Simulation summary

crystal; symmetry; system; functional; result
tetragonal Zn2AlTe4; P-42m, tetragonal; Mn-on-Zn substitution, 1 in every 8 substituted; r2SCAN+rVV10; "near-Fermi-level density of states (DOS, window half-width ≈ 0.4 eV) 0.468 states/eV per atom; degree of spin polarisation around EF 18.20 %; net spin magnetic moment per cell 2.523 μ_B; maximum atom-resolved spin moment 4.162 μ_B"
A15 Nb3Ge; Pm-3n; Fe substituting for Ge, 1 in 8; AM05; near-Fermi-level density of states (DOS, window half-width ≈ 0.4 eV) 1.030 states/eV per atom
trigonal Hf4ZrS9Te; P3m1, trigonal; -; optB88-vdW; near-Fermi-level density of states (DOS, window half-width ≈ 0.4 eV) 0.206 states/eV per atom
tetragonal YSi2; -; -; GGA-PBEsol; near-Fermi-level density of states (DOS, window half-width ≈ 0.4 eV) 0.417 states/eV per atom
cubic VW; Pm-3m, cubic; Mo-on-vanadium substitution, 1 in every 16 substituted; GGA-PBEsol; near-Fermi-level density of states (DOS, window half-width ≈ 0.4 eV) 0.819 states/eV per atom
rhombohedral Ba3MgLa3Se8; R-3m, rhombohedral; neutral Mg-on-Se antisite (5-fold site), calculated in a cell of 30 atoms; HSE; near-Fermi-level density of states (DOS, window half-width ≈ 0.4 eV) 0.307 states/eV per atom
monoclinic In5GeSe3S; Cm, monoclinic; -; r²SCAN; near-Fermi-level density of states (DOS, window half-width ≈ 0.4 eV) 0.252 states/eV per atom
tetragonal Sr2PdNi3Sn4; P-4m2, tetragonal; neutral native Sn interstitial, calculated in a cell of 30 atoms; SOGGA11; near-Fermi-level density of states (DOS, window half-width ≈ 0.4 eV) 0.550 states/eV per atom
monoclinic Ge3SiC; C2/m, monoclinic; neutral C-on-Si antisite, calculated in a cell of 30 atoms; GGA-PBEsol; near-Fermi-level density of states (DOS, window half-width ≈ 0.4 eV) 0.109 states/eV per atom
triclinic Co3NiPt4Se16; P1, triclinic; -; HSE; near-Fermi-level density of states (DOS, window half-width ≈ 0.4 eV) 0.207 states/eV per atom
Ta2Rh5Ni; Pbam; neutral Ni vacancy, 32-atom cell; vdW-DF2; near-Fermi-level density of states (DOS, window half-width ≈ 0.4 eV) 0.679 states/eV per atom
TaRu3; R-3m; -; r2SCAN+SOC; near-Fermi-level density of states (DOS, window half-width ≈ 0.4 eV) 1.050 states/eV per atom